{"compound": "amorphous indium gallium zinc oxide with an atomic ratio of In:Ga:Zn = 2:3:1", "system": "O atom (bonded to 2 In and 2 Zn; 2.82 Å from the defect) at an O vacancy (charge 0; the missing O was bonded to 2 Ga and 1 Zn; nearest metals Ga at 1.5 Å, Zn at 1.8 Å, In at 2.5 Å, Ga at 3.0 Å and Zn at 3.2 Å)", "method": "r2SCAN", "remark": "not checked against measurements; a learned potential made the glass; with the core hole its sign may differ", "initial-state contribution to the O 1s binding energy shift from the average over O atoms in the defect-free film [eV]": -0.32, "initial-state ΔBE(O 1s) vs. the same atom without the defect [eV]": 0.06}